DFT results

rhombohedral LaYSeS [R3m, #160] was studied in PBEsol, where its bulk modulus equals 85 GPa.
Within r2SCAN+rVV10, monoclinic SbS2 [C2/m, #12] is found to have an exfoliation energy of 30.3 meV/Å² and an exfoliation energy without the dispersion term of 14.2 meV/Å².
Within r2SCAN, monoclinic HfSnO4(11-1) [P2/c, #13] is found to have a surface energy of 1.39 J/m2.
The (101) surface of chalcopyrite ZnSiP2 [I-42d] was studied in r2SCAN, where its surface energy equals 1.14 J/m2.
Within r2SCANh, BaCd18Zn17Se36 [I-42m] is found to have a net moment of 0.00 μB/atom.
Within r2SCAN, trigonal Ni4GeTe7 [P3m1, #156] is found to have a theoretical band gap of 0.00 eV.
CdSnO3 [Pnma] was studied in r2SCAN, where its binding energy of a hydrogen-like donor equals 6.7 meV, its orbital radius of a hydrogen-like donor equals 49.2 Å and its static permittivity that screens a point charge equals 22.3.
cubic Be4N2S [Fd-3m, #227] was studied in r2SCAN+rVV10, where its energy of formation equals -1.18 eV/atom.
Within r2SCAN, cristobalite silicon dioxide [P41212, #92] is found to have a net moment of 0.00 μB/atom.
Within r2SCAN, V2WC3 [Immm] is found to have an energy of formation of -0.30 eV/atom.
Within r2SCAN, tetragonal NiPt8 [I4/mmm, #139] is found to have a theoretical band gap of 0.00 eV.
cubic CsBeVO4 [F-43m, #216] was studied in r2SCAN, where its bulk modulus equals 96 GPa.
Within r2SCAN, tetragonal Sr4PtTi3O12 [P4/mmm, #123] (NSP calculation) is found to have a density of 6.09 g/cm³ and a cohesive energy of 6.06 eV/atom.
Within r2SCAN, Rb4V2O7 [C2/m] is found to have a density of 3.69 g/cm³, an energy above competing phases of -13 meV/atom and a cohesive energy of 4.94 eV/atom.
Within r2SCAN+D4, monoclinic Bi2SeS2(20-1) [P21/m, #11] is found to have a surface energy of 0.31 J/m2.
LaWN2 [Pnma] was studied in r2SCAN, where its bulk modulus equals 113 GPa.